Crystal	Space group	Case	experiment	Method	Remark	Result
SnAl4	R-3m	-	-	PBE+D3(BJ)	-	DOS within ~0.2 eV of EF 0.434 states/eV per atom
Cu6AgCo	P4/mmm	-	-	PBE	doubtful	DOS within ~0.2 eV of EF 0.587 states/eV per atom; spin polarization ratio near the Fermi energy -55.89 %
L10 FeNi	P4/mmm	-	Fe0.5Ni0.5 (alloy, Fm-3m): ordered moment 2.54 μB (single crystal, for Fe, 300 K, disordered, neutron scattering)	AM05	-	DOS within ~0.2 eV of EF 0.632 states/eV per atom; mean magnitude of the group velocity on the Fermi surface 4.596 10⁵ m/s; spin polarization ratio near the Fermi energy -33.71 %; largest on-site spin moment 2.532 Bohr magnetons
PtCuAl	I4mm	at 6 GPa	-	PBEsol	-	DOS within ~0.2 eV of EF 0.356 states/eV per atom; mean magnitude of the group velocity on the Fermi surface 8.243 10⁵ m/s